- gaseous Al(OSiH3), name: (siloxo)aluminium: binary-encounter-Bethe (BEB) theory on Hartree-Fock orbitals with an ωB97M-V threshold (remark: not checked against measurements) 70 eV total electron ionisation (EI) cross-section 8.46 Å², 100 eV total electron ionisation (EI) cross-section 7.98 Å², 200 eV total electron ionisation (EI) cross-section 6.08 Å², 500 eV total electron ionisation (EI) cross-section 3.47 Å², 1000 eV total electron ionisation (EI) cross-section 2.08 Å²
- gaseous AsH2Br, name: bromoarsine: binary-encounter-Bethe (BEB) theory on Hartree-Fock orbitals with an ωB97M-V threshold (remark: not checked against measurements) 70 eV total electron ionisation (EI) cross-section 8.71 Å², 100 eV total electron ionisation (EI) cross-section 8.06 Å², 200 eV total electron ionisation (EI) cross-section 5.93 Å², 500 eV total electron ionisation (EI) cross-section 3.28 Å², 1000 eV total electron ionisation (EI) cross-section 1.94 Å²
- gaseous InMe2(GeH3), name: (germyl)dimethylindium: binary-encounter-Bethe (BEB) theory on Hartree-Fock orbitals with an ωB97M-V threshold (remark: not checked against measurements) 70 eV total electron ionisation (EI) cross-section 14.9 Å², 100 eV total electron ionisation (EI) cross-section 14.2 Å², 200 eV total electron ionisation (EI) cross-section 11.1 Å², 500 eV total electron ionisation (EI) cross-section 6.48 Å², 1000 eV total electron ionisation (EI) cross-section 3.94 Å²
- gaseous Me2CO, name: acetone: binary-encounter-Bethe (BEB) theory on Hartree-Fock orbitals with an ωB97M-V threshold (remark: not checked against measurements) 70 eV total electron ionisation (EI) cross-section 8.49 Å², 100 eV total electron ionisation (EI) cross-section 8.50 Å², 200 eV total electron ionisation (EI) cross-section 6.98 Å², 500 eV total electron ionisation (EI) cross-section 4.20 Å², 1000 eV total electron ionisation (EI) cross-section 2.57 Å²
- gaseous ZnMe(NSi2H6), name: (disilylamido)(methyl)zinc: binary-encounter-Bethe (BEB) theory on Hartree-Fock orbitals with an ωB97M-V threshold (remark: not checked against measurements) 70 eV total electron ionisation (EI) cross-section 15.4 Å², 100 eV total electron ionisation (EI) cross-section 14.9 Å², 200 eV total electron ionisation (EI) cross-section 11.9 Å², 500 eV total electron ionisation (EI) cross-section 7.12 Å², 1000 eV total electron ionisation (EI) cross-section 4.40 Å²
- gaseous AlClI, name: chloroiodoaluminium: binary-encounter-Bethe (BEB) theory on Hartree-Fock orbitals with an ωB97M-V threshold (remark: not checked against measurements) 70 eV total electron ionisation (EI) cross-section 11.3 Å², 100 eV total electron ionisation (EI) cross-section 10.3 Å², 200 eV total electron ionisation (EI) cross-section 7.54 Å², 500 eV total electron ionisation (EI) cross-section 4.14 Å², 1000 eV total electron ionisation (EI) cross-section 2.44 Å²
- gaseous AlH3(thf), name: trihydrido(tetrahydrofuran)aluminium: binary-encounter-Bethe (BEB) theory on Hartree-Fock orbitals with an ωB97M-V threshold (remark: not checked against measurements) 70 eV total electron ionisation (EI) cross-section 15.1 Å², 100 eV total electron ionisation (EI) cross-section 14.6 Å², 200 eV total electron ionisation (EI) cross-section 11.5 Å², 500 eV total electron ionisation (EI) cross-section 6.72 Å², 1000 eV total electron ionisation (EI) cross-section 4.07 Å²
- gaseous OsO, name: osmium monoxide: binary-encounter-Bethe (BEB) theory on Hartree-Fock orbitals with an ωB97M-V threshold (remark: not checked against measurements; its ionization threshold is unsure; Hartree-Fock's electronic state may differ from DFT's; a ground state's spin is unsure; spin-contaminated; lacks the spin-orbit correction) 70 eV total electron ionisation (EI) cross-section 6.90 Å², 100 eV total electron ionisation (EI) cross-section 6.78 Å², 200 eV total electron ionisation (EI) cross-section 5.55 Å², 500 eV total electron ionisation (EI) cross-section 3.37 Å², 1000 eV total electron ionisation (EI) cross-section 2.07 Å²
- gaseous GeH2I2, name: diiodogermane: binary-encounter-Bethe (BEB) theory on Hartree-Fock orbitals with an ωB97M-V threshold (remark: not checked against measurements) 70 eV total electron ionisation (EI) cross-section 14.2 Å², 100 eV total electron ionisation (EI) cross-section 12.9 Å², 200 eV total electron ionisation (EI) cross-section 9.29 Å², 500 eV total electron ionisation (EI) cross-section 5.06 Å², 1000 eV total electron ionisation (EI) cross-section 2.97 Å²
- gaseous PdS, name: palladium monosulfide: binary-encounter-Bethe (BEB) theory on Hartree-Fock orbitals with an ωB97M-V threshold (remark: not checked against measurements; Hartree-Fock's electronic state may differ from DFT's) 70 eV total electron ionisation (EI) cross-section 9.21 Å², 100 eV total electron ionisation (EI) cross-section 8.88 Å², 200 eV total electron ionisation (EI) cross-section 7.10 Å², 500 eV total electron ionisation (EI) cross-section 4.24 Å², 1000 eV total electron ionisation (EI) cross-section 2.59 Å²
- gaseous Te(OH)(OEt), name: ethoxo(hydroxo)tellurium: binary-encounter-Bethe (BEB) theory on Hartree-Fock orbitals with an ωB97M-V threshold (remark: not checked against measurements) 70 eV total electron ionisation (EI) cross-section 12.9 Å², 100 eV total electron ionisation (EI) cross-section 12.6 Å², 200 eV total electron ionisation (EI) cross-section 10.1 Å², 500 eV total electron ionisation (EI) cross-section 6.00 Å², 1000 eV total electron ionisation (EI) cross-section 3.65 Å²
- gaseous LaCl2(SMe), name: dichloro(methanethiolato)lanthanum: binary-encounter-Bethe (BEB) theory on Hartree-Fock orbitals with an ωB97M-V threshold (remark: not checked against measurements; Hartree-Fock's electronic state may differ from DFT's) 70 eV total electron ionisation (EI) cross-section 17.8 Å², 100 eV total electron ionisation (EI) cross-section 16.9 Å², 200 eV total electron ionisation (EI) cross-section 13.0 Å², 500 eV total electron ionisation (EI) cross-section 7.38 Å², 1000 eV total electron ionisation (EI) cross-section 4.42 Å²
- gaseous Si(NCO)3, name: tris(isocyanato)silicon: binary-encounter-Bethe (BEB) theory on Hartree-Fock orbitals with an ωB97M-V threshold (remark: not checked against measurements) 70 eV total electron ionisation (EI) cross-section 13.5 Å², 100 eV total electron ionisation (EI) cross-section 13.8 Å², 200 eV total electron ionisation (EI) cross-section 11.8 Å², 500 eV total electron ionisation (EI) cross-section 7.36 Å², 1000 eV total electron ionisation (EI) cross-section 4.57 Å²
- gaseous InBr2I, name: dibromoiodoindium: binary-encounter-Bethe (BEB) theory on Hartree-Fock orbitals with an ωB97M-V threshold (remark: not checked against measurements) 70 eV total electron ionisation (EI) cross-section 16.0 Å², 100 eV total electron ionisation (EI) cross-section 15.0 Å², 200 eV total electron ionisation (EI) cross-section 11.4 Å², 500 eV total electron ionisation (EI) cross-section 6.57 Å², 1000 eV total electron ionisation (EI) cross-section 3.96 Å²